Calculated properties

We ran PBE0@PBE on Cd₂SnMgO₄ (Pmm2, no. 25) (+1.6% (001) biaxial strain, out-of-plane dimension fixed) and found that its calculated bandgap energy is 2.21 eV.
We ran PBE+D3(BJ) on Ca₂N (R3̄m, no. 166) and found that its min. optical phonon freq. at Γ (imag. as negative) is 170.5 cm^-1.
When YSc2Al2N5 (Imm2) is calculated with DFT-LDA, the mass density is 4.753 g cm⁻³, the average nearest-neighbour interatomic distance is 2.116 Å, the lattice parameter a is 3.065 Å, the b lattice parameter is 4.482 Å, the lattice parameter c is 15.40 Å and the average Al-site bond length (6 nearest neighbors) is 2.153 Å.
When LiAgH₂ (I4₁/amd, no. 141) is calculated with PET-MAD-S 1.6 (machine-learned potential) (remark: doubtful: it relaxed to a cell whose proportions differ from the given one's by over 8%), the min. optical phonon freq. at Γ (imag. as negative) is 68.46 cm^-1.